{"compound": "ordered InCl0.5I0.5", "space_group": "Amm2", "method": "rev-vdW-DF2", "volume [Å³/atom]": 33.7}